DFT results

compound & space group & method & result \\
\hline
Nb4ZnB & P4/mcc & r²SCAN & elastic constant (C11) 278 GPa; elastic constant (C12) 143 GPa; elastic constant (C13) 135 GPa; elastic constant (C33) 296 GPa; elastic constant (C44) 127 GPa; elastic constant (C66) 117 GPa \\
AgCuCdGeSe4 & I-4 & r2SCAN+rVV10 & elastic constant (C11) 79.1 GPa; elastic constant (C12) 56.6 GPa; elastic constant (C13) 53.8 GPa; elastic constant (C33) 71.6 GPa; elastic constant (C44) 25.2 GPa; elastic constant (C66) 26.0 GPa \\
Sc4Pt2Zn5 & P2/m & r²SCAN & elastic constant (C11) 170 GPa; elastic constant (C12) 49.7 GPa; elastic constant (C13) 71.7 GPa; elastic constant (C22) 95.5 GPa; elastic constant (C23) 67.7 GPa; elastic constant (C33) 145 GPa \\
Nb3V3Rh2 & R32 & r²SCAN & elastic constant (C11) 344 GPa; elastic constant (C12) 149 GPa; elastic constant (C13) 167 GPa; elastic constant (C33) 321 GPa; elastic constant (C44) 119 GPa; elastic constant (C14) 29.2 GPa \\
Sr2CuF6 & Cmce & r²SCAN & elastic constant (C44) 34.3 GPa; elastic constant (C55) 30.7 GPa; elastic constant (C66) 29.9 GPa \\
Pd20Te7 & R-3 & r²SCAN & elastic constant (C15) 3.2 GPa \\
Nb2PdPt3 & Pmm2 & r²SCAN & elastic constant (C11) 389 GPa; elastic constant (C12) 214 GPa; elastic constant (C13) 121 GPa; elastic constant (C22) 357 GPa; elastic constant (C23) 215 GPa; elastic constant (C33) 413 GPa \\
RhSbAs & P2_1/c & r²SCAN & elastic constant (C44) 72.7 GPa; elastic constant (C55) 67.8 GPa; elastic constant (C66) 95.1 GPa; elastic constant (C15) 14.1 GPa; elastic constant (C25) -15.7 GPa; elastic constant (C35) -26.9 GPa \\
GaTeSe2 & P1 & r2SCAN+rVV10 & elastic constant (C11) 33.4 GPa; elastic constant (C12) 12.6 GPa; elastic constant (C13) 8.3 GPa; elastic constant (C22) 39.6 GPa; elastic constant (C23) 6.8 GPa; elastic constant (C33) 38.5 GPa \\
Ca2LaCu4Si4 & Immm & r²SCAN & elastic constant (C11) 179 GPa; elastic constant (C12) 41.0 GPa; elastic constant (C13) 65.2 GPa; elastic constant (C22) 139 GPa; elastic constant (C23) 58.2 GPa; elastic constant (C33) 151 GPa \\
Ta4NbS8 & P6_3/mmc & r²SCAN & elastic constant (C11) 221 GPa; elastic constant (C12) 59.7 GPa; elastic constant (C13) 43.1 GPa; elastic constant (C33) 151 GPa; elastic constant (C44) 58.2 GPa \\
Cs3Re2SF10 & I4/mmm & r²SCAN & elastic constant (C11) 22.7 GPa; elastic constant (C12) 9.4 GPa; elastic constant (C13) 15.8 GPa; elastic constant (C33) 52.2 GPa; elastic constant (C44) 5.1 GPa; elastic constant (C66) 3.9 GPa \\
Ba4PdAs & P2/m & r2SCAN+rVV10 & elastic constant (C46) -1.5 GPa \\
wurtzite cadmium oxide & - & r²SCAN & elastic constant (C11) 142 GPa; elastic constant (C12) 111 GPa; elastic constant (C13) 93.9 GPa; elastic constant (C33) 91.9 GPa; elastic constant (C44) 19.5 GPa \\
PtAuAl4 & P4/mmm & r²SCAN & elastic constant (C11) 188 GPa; elastic constant (C12) 91.1 GPa; elastic constant (C13) 106 GPa; elastic constant (C33) 167 GPa; elastic constant (C44) 52.1 GPa; elastic constant (C66) 34.0 GPa \\
Ca2GeSi2 & C2/m & r²SCAN & elastic constant (C44) 39.7 GPa; elastic constant (C55) 33.9 GPa; elastic constant (C66) 29.0 GPa; elastic constant (C15) -17.3 GPa; elastic constant (C25) 4.2 GPa; elastic constant (C35) -11.9 GPa \\